## fluorinated m-ZrO2(-111), F areal density 18.0 × 10¹⁴ cm⁻², ligand transfer F* + Al(C2H5)3 → C2H5* + AlF(C2H5)2, which hands C2H5 to a top Zr atom (originally bonded to 5 F and 3 O), 1.33 nm² supercell
r²SCAN+rVV10 results
remark: the starting site has a lower form; the surface is metastable, as it has a lower form
length of the new C-Zr bond in the product: 2.21 Å

## amorphous In-Ga-Zn oxide (In:Ga:Zn = 1:1:2), O atom (neighbours Zn at 1.83 Å (which has 3 O), Ga at 1.86 Å (4 O), Ga at 1.91 Å (4 O); 3.4 Å from the defect) at an O vacancy (charge +2; the missing O was bonded to 2 In and 2 Zn; nearest metals Zn at 1.8 Å, In at 2.3 Å, In at 2.3 Å, Zn at 2.8 Å and Ga at 3.3 Å), 1 eV broadening, energy scale calibrated to ZnO's measured peak
r²SCAN with a full core hole results
remark: not checked against measurements; a learned potential made the glass
peak cross-section of the O K-edge absorption (1st of 2 peaks): 1.24 Mb
peak cross-section of the O K-edge absorption (2nd of 2 peaks): 0.99 Mb

## wurtzite GaN in P63mc, interstitial Ta, charge +3
HSE06 results
remark: rough, as a distortion around the defect is nearly unstable
stretching force constant between Ta and N (the 2 nearest N): 15.8 eV/Å²
stretching force constant between Ta and N (the 3rd nearest N): 14.7 eV/Å²
stretching force constant between Ta and N (the 4th nearest N): 0.8 eV/Å²
stretching force constant between Ta and Ga (the nearest Ga): 16.7 eV/Å²

## hydroxylated beta-Ga2O3 (010) surface with 5.8 terminal and 5.8 bridging OH groups per square nanometre, reaction O-GaCl2* + H2O → O-GaCl(OH)* + HCl (co-reactant's ligand exchange; following O-H* + GaCl3 → O-GaCl2* + HCl; the grafted Ga is bonded to one O and two OH of the surface), 1.37 nm² supercell
transition-state theory on HSE06-D3(BJ)//r²SCAN+rVV10 results
remark: r2SCAN+rVV10 missed its lab check on barriers; the barrier may be largely the molecule's release from another site; the saddle may be that of another motion
log10 of the rate constant of crossing the barrier in s⁻¹ (from the adsorbed state, 300 °C): 1.6
log10 of the rate constant of crossing the barrier in s⁻¹ (from the adsorbed state, 400 °C): 3.1

## isolated Au(ads) on biaxially strained Ir(111) (ε = −3%, compressive)
transition-state theory on r²SCAN+rVV10 results
remark: not checked against measurements
rate per path of hopping in the easiest direction (25 °C): 3.5e+09 s⁻¹
rate per path of hopping in the easiest direction (100 °C): 1.1e+10 s⁻¹
rate per path of hopping in the easiest direction (250 °C): 4.3e+10 s⁻¹

## B diffusion along the Σ11 (332)[1-10] symmetric tilt grain boundary in bcc W
RPBE results
remark: the same calculation in r2SCAN missed its lab check
activation energy including any defect formation (along [1-10]): 2.32 eV
activation energy including any defect formation (along [11-3]): 1.00 eV
activation energy in the easiest direction minus the bulk's: -0.57 eV
activation energy in the easiest direction minus the bulk's, plus the segregation energy: -3.31 eV

## the gas-phase oxidative addition CoH(PF3)3 + SiH2Cl2 → CoH(SiH2Cl)Cl(PF3)3
transition-state theory with Eckart tunneling on r²SCAN-D4//ωB97X-D3(BJ) results
remark: the same calculation in ωB97M-V missed its lab check on rates; overstated, as the saddle lies below the reactants; may be far slower at low pressure
log10 of the rate constant in cm³ molecule⁻¹ s⁻¹ (100 °C, high-pressure limit): -13.1
log10 of the rate constant in cm³ molecule⁻¹ s⁻¹ (200 °C, high-pressure limit): -13.8
log10 of the rate constant in cm³ molecule⁻¹ s⁻¹ (300 °C, high-pressure limit): -14.2
log10 of the rate constant in cm³ molecule⁻¹ s⁻¹ (400 °C, high-pressure limit): -14.5

## amorphous Si36F8O68 representing fluorosilicate glass (SiOF) with 7 at.% F, reaction Si-O + H2S → Si-SH + H-O of one molecule with one Si-O bond, TS structure for a 1.61 Å scissile bond chosen as representative, where the attacked silicon has 4 O ligands and the leaving oxygen binds 2 Si at 168° to the bond
r²SCAN+rVV10 results
remark: the glass is a bond-switching model
Bader charge of the attacked Si: 3.16 e
Bader charge of the leaving O: -1.52 e
Bader charge of the molecule's S: -0.59 e
Bader charge of the transferred H: 0.64 e

## monoclinic-phase (001) HfO2 on top of a-SiO2, Si atom (bonded to 4 O at 1.56 to 1.79 Å; 3.5 Å from the defect's centre; 2.9 Å into the amorphous SiO2 from the interface) at an O vacancy (charge +2; 3.4 Å into the amorphous SiO2 from the interface) in a stack
r²SCAN ΔSCF on HSE06 geometries results
remark: atoms' shifts narrowly missed their lab check; one small model of the interface; atoms move off their sites; the frozen core made Si's shifts 12% too large in test molecules
core-level Si 2p binding-energy shift (relative to the same atom without the defect): 1.06 eV

## Q³ α-cristobalite SiO2(101) surface (4.9 SiOH nm⁻²), band of the Hf-Cl stretch of Cl bonded to Hf (one mode per cell) at the reacting site after the step O-HfCl3* + H → O-HfCl2* + HCl (earlier: HfCl4 binds at O-H and loses Cl as HCl), 1.6 nm² surface cell
PBEsol results
remark: not checked against measurements; the product may have lower forms; less sure, as it couples to atoms that were held
infrared intensity (per cell, field normal to the surface): 5.5 km/mol

## magnesium oxide in Fm-3m, Mg-site Pt, charge -1, spin 1/2, about D4h symmetry, nucleus: Mg with 6 O at 1.99 to 2.12 Å, 4.23 Å from the atom with the most spin, mean of 4 alike
DD-PBE0 on HSE06 geometries results
quadrupole coupling eQVzz/h of ²⁵Mg: -4.81 MHz
net spin on the atom (in its Voronoi cell): 0.006 electrons

## amorphous 1:3:2 indium-gallium-zinc oxide, Zn atom (bonded to 4 O; 3.08 Å from the defect) at interstitial H (charge +1; as a hydroxyl; nearest metals Ga at 2.4 Å, Zn at 2.6 Å, Ga at 2.7 Å, Ga at 2.9 Å and Zn at 3.0 Å)
HSE06 on r²SCAN geometries results
remark: such values missed their lab check; a learned potential made the glass; the sign means little, as η is near 1
quadrupole coupling C_Q of ⁶⁷Zn: -8.5 MHz

## a-InGaO (In:Ga = 1:1), O atom (neighbours Ga at 1.84 Å (which has 2 O), Ga at 1.86 Å (4 O), In at 2.15 Å (6 O); 2.94 Å from the defect) at an O vacancy holding one H (charge 0; as H on metal; the missing O was bonded to 3 In and 1 Ga; nearest metals Ga at 1.7 Å, In at 2.2 Å, In at 2.7 Å, In at 2.8 Å and Ga at 3.5 Å)
LAK on r²SCAN geometries results
remark: a learned potential made the glass; this form is never the stable one in HSE06
net s spin on the atom (in its PAW sphere): 0.008 electrons
net p spin on the atom (in its PAW sphere): 0.050 electrons

## amorphous InGaZnO4 (cooled at 3 K/ps), O atom (bonded to 1 In, 2 Ga and 1 Zn; 2.64 Å from the defect) at an O vacancy with one H 3.4 Å away (charge -1; as H on metal; the missing O was bonded to 2 Ga and 2 Zn; the metals nearest to the vacant site are Zn at 1.3 Å, Zn at 1.6 Å, Ga at 2.3 Å, In at 2.8 Å and Ga at 3.2 Å)
HSE06 on r²SCAN geometries results
remark: such values missed their lab check; a learned potential made the glass; it may ionize in a larger cell; metals trap two of the electrons, and in HSE06 such forms are almost never as stable as charge +1
quadrupole coupling C_Q of ¹⁷O: 3.74 MHz

## (100) germanium with a 2×1 dimer reconstruction and every dimer atom singly H-terminated, etch step (*Ge)Ge(OH)3 + H2O(g) → *GeH + Ge(OH)4(g) (H2O breaking the last Ge-Ge back bond; once the site has reacted with 2 H2O), cell area 1.28 nm²
rev-vdW-DF2//r²SCAN+rVV10 results
remark: r2SCAN+rVV10 missed its lab check on barriers
activation barrier (from the adsorbed state): 1.56 eV
transition-state energy (relative to the separated reactants): 1.12 eV

## reaction Ru(cymene)(tmm)* → Ru(cyclo[C(CH(CH3)2)CHCHC(CH2)CHCH])(tmm)* + H* on Ru(0001) precovered with 3.8 NH per nm², 1.59 nm² cell, cymene: p-cymene, tmm: trimethylenemethane
harmonic transition-state theory on optB88-vdW//rev-vdW-DF2 results
remark: the same calculation in rev-vdW-DF2 missed its lab check on clean surfaces' barriers; any barrier to entering the layer is left out; may be too fast, as any rise to the separated fragments isn't counted
log10 of the reaction probability per collision from the gas (300 °C, if the layer doesn't block it): 0.0

## wurtzite aluminum nitride, Al-site Mg neighboring Al-site Hf, charge +1, spin 1/2, about Cs symmetry, nucleus: Mg with 4 N at 1.99 to 2.18 Å, part of the defect, 2.18 Å from the atom with the most spin
r²SCAN on HSE06 geometries results
remark: the isotropic part lacks core polarization
isotropic ²⁵Mg hyperfine coupling a: 6.37 MHz
axial ²⁵Mg hyperfine coupling b (A∥ = a + 2b): -1.93 MHz

## the reaction HfCp(NH)* → Hf(Cp)* + NH* on Hf/N-terminated HfN(100)
r²SCAN+rVV10//rev-vdW-DF2 results
remark: the same calculation in rev-vdW-DF2 missed its lab check
activation barrier from the adsorbed reactant: 2.39 eV

## CH3F adsorbed on Al-terminated Ni2Al3(10-11)
r²SCAN+rVV10//rev-vdW-DF2 results
remark: the same calculation in rev-vdW-DF2 missed its lab check on binding energies
harmonic free energy of adsorption at 10 Pa (200 °C): 0.59 eV
harmonic free energy of adsorption at 10 Pa (300 °C): 0.80 eV
harmonic free energy of adsorption at 10 Pa (400 °C): 0.99 eV

## aqueous Si–N hydrolysis of the Si(OH)3-NHSiH3 cluster model of SiN_x with water as the attacking species, no further explicit solvent waters, etchant at 1 M, direct pathway, no adduct
ωB97M-V/C-PCM//B3LYP-D4 results
remark: this method missed its lab check
Gibbs energy of the reactant complex relative to the separated reactants (25 °C): 7.5 kJ/mol
Gibbs energy of the transition state relative to the separated reactants (Si-O forms and Si-N breaks, 25 °C): 139.7 kJ/mol
Gibbs energy of the product complex relative to the separated reactants (25 °C): -21.5 kJ/mol

## V_Si near the interface of SiO2 on a strain-relaxed Si0.25Ge0.75(001) substrate, distance to interface 1 = 0.2 Å, in a-SiO2, nearest neighbors 2 × O, 2 × Si
r2SCAN results
remark: one site in one model; the defect moves or rebonds away from this site; includes a wider rearrangement of the stack; not converged with the cell's size; the same calculation in HSE06 missed its lab check
effective correlation energy U (charge -1): -0.40 eV

## monoclinic hafnium oxide, interstitial H atom neighboring Hf-site La, defect charge of -2
r2SCAN results
Bader charge of O (one atom 1.9 Å from the defect's centre): -1.28 e
Bader charge of O (one atom 2.1 Å from the defect's centre): -1.28 e
Bader charge of Hf (one atom 2.7 Å from the defect's centre): 2.59 e
Bader charge of O (one atom 2.7 Å from the defect's centre): -1.35 e
Bader charge of O (mean over 2 atoms 2.8 Å from the defect's centre): -1.29 e
Bader charge of O (one atom 2.9 Å from the defect's centre): -1.31 e

## wet-etch step in which aqueous HF2⁻ cleaves SiH2(OH)-H at the Si-H bond, 1 M etchant, 3 more waters treated explicitly, associative channel
DLPNO-CCSD(T)/CBS//B3LYP-D4 plus ωB97M-V/SMD solvation results
remark: this method missed its lab check
Gibbs energy of the reactant complex relative to the separated reactants (25 °C): 19.4 kJ/mol
Gibbs energy of the first transition state relative to the separated reactants (Si-F forms, 25 °C): 45.1 kJ/mol
Gibbs energy of the intermediate relative to the separated reactants (adduct, 25 °C): 32.6 kJ/mol
Gibbs energy of the second transition state relative to the separated reactants (Si-H breaks and H transfer, 25 °C): 60.0 kJ/mol
Gibbs energy of the product complex relative to the separated reactants (25 °C): -94.0 kJ/mol

## zinc-blende gallium arsenide, vacant As site neighboring a Ga antisite on the As site, energetically preferred configuration in each charge state
HSE06 results
relaxation volume (charge +1, Fermi level at the valence band top): 24.2 Å³
relaxation volume (charge +1, Fermi level at the conduction band bottom): 43.0 Å³
slope of the formation energy with tensile biaxial strain in the (001) plane (charge +1, Fermi level at the valence band top, minimum over orientations): -145 meV/%
slope of the formation energy with tensile biaxial strain in the (001) plane (charge +1, Fermi level at the valence band top, maximum over orientations): -85 meV/%
slope of the formation energy with tensile strain under uniaxial stress along [110] (charge +1, Fermi level at the valence band top, minimum over orientations): -75 meV/%
slope of the formation energy with tensile strain under uniaxial stress along [110] (charge +1, Fermi level at the valence band top, maximum over orientations): -16 meV/%

## fluorine-terminated bixbyite-type In2O3(111) with a F surface density of 3.4 nm⁻², reaction In* + 3 F* + 2 Hdmae(g) → In vacancy + InF(dmae)2(g) + 2 HF(g) (dmae = 2-dimethylaminoethoxide) at a top In atom (originally bonded to 3 O and 3 F), 1.78 nm² supercell
r²SCAN+rVV10 results
remark: this method missed its lab check on which materials etch
overall reaction energy per atom removed: 5.26 eV

## CoSi2(111) with an Si-Co-Si surface trilayer, originally bare, with an adsorbed N density of 12.8 atoms nm⁻², reaction N(g) → N(surface), 1.10 nm² supercell
RPBE//r²SCAN+rVV10 results
remark: not checked against measurements; a rebuilt layer, which a real surface needn't reach
mean reaction energy (from zero up to this coverage): -5.84 eV

## oxygen interstitial close to the amorphous Al2O3/amorphous SiO2 interface, at a depth of 2.0 Å in amorphous Al2O3 from interface 1, bonded to 1 Al + 1 O for q = +1 and to 3 Al for q = -2
HISS results
remark: one site in one model; includes a wider rearrangement of the stack; not converged with the cell's size; its depth differs with its charge; the same calculation in HSE06 missed its lab check
transition level above valence band of amorphous Al2O3 (0/-2): 2.18 eV

## hexagonal La2O3 in P-3m1, Cr on La's site, charge -2, spin 5/2, about C1 symmetry, nucleus: O with 4 La at 2.33 to 2.65 Å, 2.89 Å from the atom with the most spin
HSE06 results
remark: this charge is never the stable one; the ground state is unsure
principal ¹⁷O hyperfine value (smallest in size): -3.22 MHz
principal ¹⁷O hyperfine value (middle in size): -3.32 MHz
principal ¹⁷O hyperfine value (largest in size): -6.67 MHz
core-polarization part of the isotropic ¹⁷O hyperfine coupling: 0.72 MHz

## fluorinated wurtzite ZnO(10-10), with 11.9 F per nm², surface F atom (bonded to 3 Zn; 1.2 Å below the adsorbate-free surface's top heavy atom) beside reacted ClF3 (split into ClF2 (on O and Zn) and F (on Zn)), coverage 0.75 per nm²
HSE06 ΔSCF on r²SCAN+rVV10 geometries results
remark: its lab check passed, but had no case like this; the surface is metastable, as it has a lower form; other products may be lower
core-level F 1s binding energy (from the vacuum level of the adsorbate-free surface, calibrated to one measured line): 691.38 eV

## HfZrO4 in Pc, Ti on Hf's site, net spin 1 μB at charge -1 and 2 μB at charge -2
HISS results
remark: such barriers missed their lab check, and real ones can be far lower
classical capture barrier from the configuration-coordinate curves (electron capture at charge -1): 0.01 eV
Marcus capture barrier (electron capture at charge -1): 0.01 eV

## amorphous 2:1:2 indium-gallium-zinc oxide, O atom (of a hydroxyl; neighbours Zn at 2.13 Å (which has 5 O), In at 2.21 Å (6 O), Zn at 2.21 Å (5 O); H at 0.965 Å; 0.96 Å from the defect) at interstitial H (charge -1; as a hydroxyl; nearest metals In at 2.7 Å, Zn at 2.7 Å, Zn at 2.7 Å, Ga at 2.9 Å and Zn at 3.0 Å)
HSE06 ΔSCF on r²SCAN geometries results
remark: a learned potential made the glass; metals trap two of the electrons, and in HSE06 such forms are almost never as stable as charge +1; includes a lasting rearrangement of the glass; without the cell's charged background, about 0.2 eV higher per unit of positive charge
core-level O 1s binding-energy shift (relative to its element's mean in the defect-free film): 1.06 eV

## corundum (alumina), Al-site Si neighboring Al-site Mg, energetically preferred configuration in each charge state
r2SCAN results
remark: the pair may not be bound; its two charges lie on unlike sites or axes; not checked against measurements
transition level above valence band (0/-2): 6.57 eV
pressure coefficient of the transition level's height above the valence band (0/-2): 40 meV/GPa
pressure coefficient of the transition level's depth below the conduction band (0/-2): 9 meV/GPa